Computed values

At the DFT-r2SCAN level, a neutral Zn vacancy (next to 2 Pd and 10 Zn) in PdZn8 (I4/mmm) (27-atom cell) shows an average outward displacement of the defect's nearest neighbors of -0.042 Å and a max. displacement of host atoms of 0.101 Å.

According to optB88-vdW, the (11-20) surface of Ti2Ir3Sn2 (R3m) (4.4 Å film) (remark: doubtful: it includes the strain energy of another functional's geometry) has an E_surf of 1.39 J m⁻².

At the r2SCAN+SOC level, the (10-10) surface plane of beta-niobium subcarbide (6.2 Å thick film) (remark: doubtful: it includes the strain energy of another functional's geometry) shows an E_surf of 3.07 J m⁻².

At the DFT-r2SCAN level, a freestanding sheet of Mo3 Nb1 S8 shows a N(E) within ~0.4 eV of EF of 0.304 states/eV per atom.

According to DFT-HSE06, the Sr(Ba) defect (next to 3 O) in monoclinic Ba6 Ir1 O2 (C2/m) (on 1 of 18 sublattice sites) has a N(E) within ~0.4 eV of EF of 0.545 states/eV per atom.

According to HSE12s, a freestanding sheet of monoclinic As1 Se2 (C2/m) (2L) has an ionisation energy of 5.42 eV.

According to DFT-PBEsol, the (10-10) surface of MgCuP (P-62m) (10.9 Å film) has a work function φ of 3.18 eV.

At the DFT-PBEsol level, the (110) surface plane of orthorhombic Ag2 Bi1 Sb1 Se4 (Imma) (11.4 Å thick film) shows an E_surf of 0.34 J m⁻².

According to DFT-r2SCAN, the (001) surface plane of monoclinic Ni2 Sc2 Zr3 (C2/m) (15.0 Å thick film) has a work function φ of 3.12 eV.

According to PBEsol+DMFT, the Zn(Fe) defect in tetragonal Co1 Fe1 Ge2 Sc1 (I-4m2) (on 1 of 5 sublattice sites) has a maximum long-time d-shell magnetic moment in the paramagnetic phase of 0.347 μ_B and a largest instantaneous d-shell magnetic moment of 1.757 μ_B.

At the LAK level, trigonal Fe2 O9 Pb1 Sr3 (P-3m1) shows a N(E) within ~0.4 eV of EF of 0.104 states/eV per atom, a spin polarization around the Fermi energy of 74.26 % and a largest on-site spin moment of 3.542 μ_B.

At the r2SCAN+D3(BJ) level, monoclinic Se10 Sn2 Ti2 Zr1 (C2/m) shows a unit-cell parameter a of 13.85 Å, a lattice parameter b of 3.712 Å, a lattice parameter c of 14.38 Å, a ρ_calc of 5.460 g/cm3, an avg. NN distance rNN of 2.609 Å and a β (conventional cell) of 91.99 degrees.

At the DFT (LDA) level, P substituting for Se (site 2 of 2) in Sn4PtS8Se2 (Cm) (1 in 4) shows a total spin magnetic moment of the cell of 0.984 μ_B and a largest on-site spin moment of 0.176 μ_B.

At the DFT-HSE06 level, the H(i)⁰ defect in rhombohedral Al5 Ga1 Sb6 (R3) (48-site supercell) shows a computed E_gap (HOMO-LUMO) of 0.000 eV.

At the DFT-r2SCAN level, the v(Ti)⁰ defect (site 1 of 2) in rhombohedral C1 Nb1 Ti1 (R3m) (24-site supercell, all Δμ = 0 relative to the elemental phases) shows a defect formation energy of 4.18 eV.

At the MS-B86bl level, orthorhombic Re1 Se4 Te4 W3 (Imm2) shows a N(E) within ~0.4 eV of EF of 0.213 states/eV per atom.

At the PET-OMat-S (machine-learned potential) level, the (11-20) surface plane of trigonal Al2 Ni1 Ti1 (P3m1) (8.4 Å thick film) shows an E_surf of 1.31 J m⁻².

At the r2SCAN-L level, Ti substituting for Sc (site 1 of 3) in MgSc3Pt2 (Pmc21) (1 in 12) shows a N(E) within ~0.4 eV of EF of 0.816 states/eV per atom.

According to DFT (LDA), tetragonal Ge1 Ta1 Ti1 (I4/mmm) has a N(E) within ~0.4 eV of EF of 0.638 states/eV per atom.

At the HISS level, the (11-20) surface plane of rhombohedral Al2 Cu1 Ti1 (R-3m) (7.1 Å thick film) shows a N(E) within ~0.2 eV of EF of 0.463 states/eV per atom.

At the DFT-HSE06 level, triclinic Mg2 Pb4 S5 Sn2 Te3 (P1) shows a ΔH_mix relative to Pb2SnMgTe4 (C2/m) and Pb2SnMgS4 (C2/m) of 41.58 meV atom⁻¹.

At the DFT-HSE06 level, CuSiF6 (P-1) shows a unit-cell parameter a of 4.884 Å, a lattice parameter b of 5.045 Å, a lattice parameter c of 5.075 Å, a ρ_calc of 3.670 g/cm3, an avg. NN distance rNN of 1.721 Å and an average bond length from Si to its 6 closest atoms of 1.694 Å.

At the SevenNet-l3i5 (machine-learned potential) level, the Se(P) defect (7-fold site) in hexagonal P7 Ru12 Sc2 (P-6) (on 1 of 14 sublattice sites) shows a substitution energy of 1.42 eV.

At the DFT (LDA) level, a freestanding sheet of trigonal Ag1 Ga1 P2 Se6 (P-31c) (2L) shows an ionisation energy of 5.60 eV.